Computed values

Ta₂Ru₂Ni₃Si₈ [R3m] by MACE-MPA-0 (machine-learned potential) -> stiffness matrix element C44 37.60 GPa
TiNiSi2 [P4/mmm], +0.75% biaxial strain in the (010) plane by GGA-PBEsol -> DOS within ~0.2 eV of E_F 0.497 states/eV per atom, mean Fermi velocity ⟨v_F⟩ 4.160 10⁵ m/s
ordered Ge₂.₅Si₀.₅N₄ [I4̄] by PET-OMat-S (machine-learned potential) -> mean atomic volume 11.3 Å^3/atom
CoCu [P6̄m2] by SevenNet-0 (machine-learned potential) -> mean atomic volume 11.4 Å^3/atom